First-principles data

Crystal, System, Method, Remark, Electric quadrupole coupling constant C_Q of the O-17 nucleus [MHz]
amorphous InGaZnO4 of low density (5.24 g/cm³), "O atom (bonded to 3 Ga; to 3 Ga and 1 Zn without the defect; 1.67 Å from the defect) at interstitial H (charge -1; as a hydroxyl; nearest metals In at 2.6 Å, In at 2.6 Å, Ga at 2.7 Å, Ga at 2.8 Å and In at 2.8 Å)", HSE06 on r²SCAN geometries, "such values missed their lab check; a learned potential made the glass; metals trap two of the electrons, and in HSE06 such forms are almost never as stable as charge +1", -3.16